DFT results

With DFT-r2SCAN, we obtain for an In atom (bonded to 5 O at 2.08 to 2.22 Å) in amorphous mixed oxide of indium, gallium and zinc in the atomic proportions 4:2:3 (defect-free, quenched sample 1) (remark: such values missed their lab check, which had only other elements; a learned potential made the glass; the sign means little, as η is near 1) a QCC C_Q for In-115 of 153 MHz and a quadrupole asymmetry parameter η of 0.90.
Calculations on an In atom (bonded to 6 O; 3.74 Å from the defect) at an O vacancy (charge +2; the missing O was bonded to 4 In; nearest metals In at 2.1 Å, In at 2.4 Å, In at 2.5 Å, In at 2.6 Å and Zn at 3.7 Å) in amorphous In-Ga-Zn oxide (In:Ga:Zn = 5:1:3) with DFT-r2SCAN (remark: such values missed their lab check, which had only other elements; a learned potential made the glass) yield a QCC C_Q for In-115 of -72 MHz and a quadrupole asymmetry parameter η of 0.46.
Calculations on an In atom (bonded to 6 O; 3.40 Å from the defect) at an O vacancy holding two H (charge +2; as one H on metal and a hydroxyl; the missing O was bonded to 4 In; nearest metals In at 2.0 Å, In at 2.3 Å, In at 2.4 Å, In at 3.0 Å and In at 3.7 Å) in amorphous In2O3 with LAK on r2SCAN geometries (remark: such values missed their lab check, which had only other elements; a learned potential made the glass) yield a QCC C_Q for In-115 of -270 MHz.
Calculations on an In atom (bonded to 4 O; 3.14 Å from the defect) at an O vacancy holding one H (charge +1; as H on metal; the missing O was bonded to 2 In and 2 Ga; nearest metals Ga at 1.8 Å, In at 2.1 Å, Ga at 2.3 Å, In at 2.5 Å and In at 3.6 Å) in InGaZnO4 quenched into the amorphous state at 270 K ps⁻¹ with DFT-r2SCAN (remark: such values missed their lab check, which had only other elements; a learned potential made the glass) yield a QCC C_Q for In-115 of 169 MHz and a quadrupole asymmetry parameter η of 0.38.
With HSE06 on r2SCAN geometries, we obtain for an In atom (bonded to 5 O; 3.99 Å from the defect) at interstitial H (charge +1; as a hydroxyl; nearest metals Ga at 2.5 Å, Zn at 2.6 Å, In at 2.7 Å, In at 2.9 Å and In at 3.1 Å) in amorphous mixed oxide of indium, gallium and zinc in the atomic proportions 3:1:1 (remark: such values missed their lab check, which had only other elements; a learned potential made the glass) a QCC C_Q for In-115 of 332 MHz.
With HSE06 on r2SCAN geometries, we obtain for an In atom (with a share of the trapped electrons; neighbours O at 2.11, 2.17, 2.20 and 2.21 Å; nearest metal In at 2.86 Å; 3.76 Å from the defect) at an O vacancy holding one H (charge -1; as H on metal; the missing O was bonded to 1 In and 2 Ga; nearest metals Ga at 1.9 Å, In at 2.0 Å, Ga at 2.7 Å, Zn at 3.1 Å and Zn at 3.3 Å) in amorphous In-Ga-Zn oxide (In:Ga:Zn = 2:1:1) (remark: such values missed their lab check, which had only other elements; a learned potential made the glass; it may ionize in a larger cell; metals trap two of the electrons, and in HSE06 such forms are almost never as stable as charge +1; the sign means little, as η is near 1) a QCC C_Q for In-115 of 264 MHz and a quadrupole asymmetry parameter η of 0.89.
With LAK on r2SCAN geometries, we obtain for an In atom (bonded to 6 O; 3.36 Å from the defect) at interstitial H (charge -1; as H on metal; nearest metals Ga at 1.6 Å, In at 2.5 Å, Zn at 3.3 Å, Zn at 3.3 Å and In at 3.3 Å) in amorphous mixed oxide of indium, gallium and zinc in the atomic proportions 2:2:1 (remark: such values missed their lab check, which had only other elements; a learned potential made the glass; usually not the lowest form at this charge; the sign means little, as η is near 1) a QCC C_Q for In-115 of -263 MHz.
Calculations on an In atom (bonded to 5 O at 2.08 to 2.29 Å) (the lower in coupling of 2 such) in amorphous mixed oxide of indium, gallium and zinc in the atomic proportions 5:1:6 (defect-free, quenched sample 1) with r2SCAN with semicore states (remark: such values missed their lab check, which had only other elements; a learned potential made the glass) yield a QCC C_Q for In-115 of -198 MHz.
Calculations on an In atom (bonded to 5 O; 3.73 Å from the defect) at an O vacancy holding one H (charge -1; as H on metal; the missing O was bonded to 2 Ga and 2 Zn; nearest metals Ga at 1.3 Å, Zn at 1.8 Å, Zn at 2.0 Å, Zn at 3.1 Å and Ga at 3.6 Å) in amorphous In-Ga-Zn oxide (In:Ga:Zn = 1:3:6) with HSE06 on r2SCAN geometries (remark: such values missed their lab check, which had only other elements; a learned potential made the glass; metals trap two of the electrons, and in HSE06 such forms are almost never as stable as charge +1; includes a lasting rearrangement of the glass) yield a QCC C_Q for In-115 of 264 MHz.
Calculations on an In atom (bonded to 6 O at 2.09 to 2.31 Å) in amorphous mixed oxide of indium, gallium and zinc in the atomic proportions 1:1:2 (defect-free, quenched sample 3) with LAK on r2SCAN geometries (remark: such values missed their lab check, which had only other elements; a learned potential made the glass) yield a QCC C_Q for In-115 of -204 MHz.
With DFT-r2SCAN, we obtain for an In atom (bonded to 6 O; to 5 O without the defect; 2.66 Å from the defect) at interstitial H (charge -1; as a hydroxyl; nearest metals Ga at 2.4 Å, In at 2.7 Å, In at 2.8 Å, Ga at 3.1 Å and Zn at 3.4 Å) in amorphous mixed oxide of indium, gallium and zinc in the atomic proportions 1:3:2 (remark: such values missed their lab check, which had only other elements; a learned potential made the glass; metals trap two of the electrons, and in HSE06 such forms are almost never as stable as charge +1) a QCC C_Q for In-115 of -121 MHz and a quadrupole asymmetry parameter η of 0.71.
Calculations on an In atom (bonded to 5 O; to 6 O without the defect; 3.56 Å from the defect) at an O vacancy holding two H (charge 0; as two H on metals; the missing O was bonded to 4 Ga; nearest metals Ga at 1.6 Å, Ga at 2.1 Å, Ga at 2.3 Å, Ga at 2.3 Å and Ga at 3.2 Å) in amorphous In-Ga-O with In:Ga = 1:2 with LAK on r2SCAN geometries (remark: such values missed their lab check, which had only other elements; a learned potential made the glass) yield a QCC C_Q for In-115 of 200 MHz.